DFT results

| Crystal | Space group | Theory | E<sub>f</sub> [eV/atom] |
|---|---|---|---|
| kesterite Ag<sub>2</sub>ZnSnTe<sub>4</sub> | - | DFT-HSE06 | -0.34 |
| YMnGe2 | Pbam | DFT-r2SCAN | -0.59 |
| YRh<sub>2</sub>Si<sub>2</sub> | I4/mmm | DFT-r2SCAN | -1.19 |
| β-DyAl<sub>3</sub> | R-3m | DFT-r2SCAN | -0.47 |
| RbCoF<sub>3</sub> | P6<sub>3</sub>/mmc | DFT-r2SCAN | -2.59 |
| Pd<sub>3</sub>Cu<sub>5</sub> | Cmmm | DFT-r2SCAN | -0.10 |
| Y5Sn2Bi2 | Cmce | r2SCAN+rVV10 | -1.00 |
| ZnRhF<sub>6</sub> | R-3 | DFT-r2SCAN | -2.05 |
| ThFe<sub>3</sub>Al<sub>2</sub> | Cmmm | DFT-r2SCAN | -0.23 |
| V<sub>5</sub>Cr | Cmmm | DFT-r2SCAN | 0.02 |
| Mn<sub>5</sub>B<sub>3</sub> | I4/mcm | DFT-r2SCAN | -0.31 |
| Ca<sub>2</sub>CuNiN<sub>2</sub> | Pmmm | DFT-r2SCAN | -0.71 |
| Y<sub>2</sub>Ru<sub>2</sub>O<sub>7</sub> | Fd-3m | DFT-r2SCAN | -2.46 |
| BaSe2S | P-421m | r2SCAN+rVV10 | -1.24 |
| InTaS<sub>2</sub> | P-6m2 | DFT-r2SCAN | -1.01 |
| CaB<sub>2</sub>C<sub>6</sub> | P6/mmm | DFT-r2SCAN | -0.22 |